compound & case & theory & remark & result \\
\hline
*CH$_2$NH → *CHNH + *H on NbSi$_2$(10$\bar{1}$2) (Si-terminated) & - & harmonic transition-state theory on rev-vdW-DF2 & this method missed its lab check on barriers & log10 of the forward rate coefficient in s⁻¹ at 200 °C 7.6; log10 of the forward rate coefficient in s⁻¹ at 300 °C 8.5; log10 of the forward rate coefficient in s⁻¹ at 400 °C 9.2; 300 °C reverse rate constant per site at unit coverages, log10(k/s⁻¹) 7.1; log10 of the reaction probability per incident gas molecule at 300 °C 0.0 \\
CH$_3$N(C)CH$_2$CH$_2$NCH$_3$* → CH$_3$N(C)CH$_2$CH$_2$NCH$_2$* + H* on Al/Ni-terminated NiAl(110) & - & harmonic transition-state theory on r²SCAN+rVV10//rev-vdW-DF2 & the same calculation in rev-vdW-DF2 missed its lab check on barriers & log10 of the forward rate coefficient in s⁻¹ at 200 °C 5.9; log10 of the forward rate coefficient in s⁻¹ at 300 °C 7.1; log10 of the forward rate coefficient in s⁻¹ at 400 °C 7.9; 300 °C reverse rate constant per site at unit coverages, log10(k/s⁻¹) 5.4 \\
SiCl$_3$_ad → SiCl$_2$_ad + Cl_ad on δ-Ni$_2$Si (100) (Ni-terminated, axes b < a < c) & - & harmonic transition-state theory on r²SCAN+rVV10//rev-vdW-DF2 & the same calculation in rev-vdW-DF2 missed its lab check on barriers & log10 of the forward rate coefficient in s⁻¹ at 200 °C 11.4; log10 of the forward rate coefficient in s⁻¹ at 300 °C 11.6; log10 of the forward rate coefficient in s⁻¹ at 400 °C 11.7; 300 °C reverse rate constant per site at unit coverages, log10(k/s⁻¹) 8.7 \\
bond scission of adsorbed CH$_3$CH(CH$_3$)NC(CH$_3$)NC(CH$_3$)$_2$O that gives CH$_3$CH(CH$_3$)NC(CH$_3$)NC(CH$_3$)CH$_3$* and O* on copper (111) & - & harmonic transition-state theory on rev-vdW-DF2 & this method missed its lab check on barriers & log10 of the forward rate coefficient in s⁻¹ at 200 °C 3.9; log10 of the forward rate coefficient in s⁻¹ at 300 °C 5.6; log10 of the forward rate coefficient in s⁻¹ at 400 °C 6.7; 300 °C reverse rate constant per site at unit coverages, log10(k/s⁻¹) 12.8 \\
SiCl$_2$CH$_3$(ads) → CH$_3$(ads) + SiCl$_2$(ads) on RhSi(011) with Si termination, MnP structure type, axes b < a < c & - & harmonic transition-state theory on r²SCAN+rVV10//rev-vdW-DF2 & the same calculation in rev-vdW-DF2 missed its lab check on barriers & log10 of the forward rate coefficient in s⁻¹ at 200 °C 3.3; log10 of the forward rate coefficient in s⁻¹ at 300 °C 4.9; log10 of the forward rate coefficient in s⁻¹ at 400 °C 6.1; 300 °C reverse rate constant per site at unit coverages, log10(k/s⁻¹) -0.2 \\
formation of MoN* and CO* from MoN(CO)* on the Mo/N-terminated (001) facet of β-phase Mo$_2$N & - & harmonic transition-state theory on r²SCAN+rVV10//rev-vdW-DF2 & the same calculation in rev-vdW-DF2 missed its lab check on barriers; the saddle is mainly another motion than the bond's breaking & log10 of the forward rate coefficient in s⁻¹ at 200 °C 9.9; log10 of the forward rate coefficient in s⁻¹ at 300 °C 10.5; log10 of the forward rate coefficient in s⁻¹ at 400 °C 10.8; 300 °C reverse rate constant per site at unit coverages, log10(k/s⁻¹) 11.1 \\
Al(C$_2$H$_5$)$_3$(ads) → Al(C$_2$H$_5$)$_2$(ads) + C$_2$H$_5$(ads) on θ-CuAl$_2$(001) (Al termination, acetylacetonate precoverage 2.2 nm⁻²) & 1.83 nm² cell, acac: acetylacetonate & harmonic transition-state theory on optB88-vdW//rev-vdW-DF2 & the same calculation in rev-vdW-DF2 missed its lab check on clean surfaces' barriers; the surface itself rearranges; the layer rearranges into a higher form than its reference, and a lower one may exist; the layer has a lower arrangement that the search missed; only an estimate, as no saddle converged; may be too fast, as any rise to the separated fragments isn't counted & log10 of the forward rate coefficient in s⁻¹ at 200 °C 5.4; log10 of the forward rate coefficient in s⁻¹ at 300 °C 6.4; log10 of the forward rate coefficient in s⁻¹ at 400 °C 7.1 \\
reaction (Cp)* → CHCHCHCHCH* on Si-terminated CoSi2(111) & - & harmonic transition-state theory on r²SCAN+rVV10//rev-vdW-DF2 & the same calculation in rev-vdW-DF2 missed its lab check on barriers & log10 of the forward rate coefficient in s⁻¹ at 200 °C 3.4; log10 of the forward rate coefficient in s⁻¹ at 300 °C 5.1; log10 of the forward rate coefficient in s⁻¹ at 400 °C 6.2; 300 °C reverse rate constant, log10(k/s⁻¹) 3.7 \\
step in which adsorbed MoO$_2$(CH$_3$)Cl and adsorbed H react to give adsorbed MoO$_2$Cl and adsorbed CH$_4$ on Mo(111) & - & harmonic transition-state theory on rev-vdW-DF2 & this method missed its lab check on barriers & log10 of the forward reaction rate per site in s⁻¹ at unit coverages and 200 °C 3.8; log10 of the forward reaction rate per site in s⁻¹ at unit coverages and 300 °C 5.6; log10 of the forward reaction rate per site in s⁻¹ at unit coverages and 400 °C 6.8; 300 °C reverse rate constant per site at unit coverages, log10(k/s⁻¹) 4.7 \\
reaction Ir(C2H4)2(Cp)* + O* → Ir(C2H4)2* + cyclo[CH(O)CHCHCHCH]* on Ir(211) & - & harmonic transition-state theory on r²SCAN+rVV10//rev-vdW-DF2 & the same calculation in rev-vdW-DF2 missed its lab check on barriers; only an estimate, as no saddle converged & log10 of the forward reaction rate per site in s⁻¹ at unit coverages and 200 °C 2.4; log10 of the forward reaction rate per site in s⁻¹ at unit coverages and 300 °C 4.7; log10 of the forward reaction rate per site in s⁻¹ at unit coverages and 400 °C 6.4; 300 °C reverse rate constant per site at unit coverages, log10(k/s⁻¹) -6.9 \\
elementary step AlH$_3$F* → AlH$_3$* + F* on the Al-terminated (110) surface of γ-TiAl & - & harmonic transition-state theory on RPBE//rev-vdW-DF2 & a bond is so stretched that an adsorbate may be little more than its pieces; the barrier may be far too high, as the path may not begin at the reactant's lowest pose & log10 of the forward rate coefficient in s⁻¹ at 200 °C 3.8; log10 of the forward rate coefficient in s⁻¹ at 300 °C 5.4; log10 of the forward rate coefficient in s⁻¹ at 400 °C 6.5 \\
reaction SiCl2OH* → SiCl2* + OH* on Mo/Si-terminated tetragonal MoSi2(110) & - & harmonic transition-state theory on RPBE//rev-vdW-DF2 & - & log10 of the forward rate coefficient in s⁻¹ at 200 °C 7.1; log10 of the forward rate coefficient in s⁻¹ at 300 °C 8.0; log10 of the forward rate coefficient in s⁻¹ at 400 °C 8.6; 300 °C reverse rate constant per site at unit coverages, log10(k/s⁻¹) 11.3 \\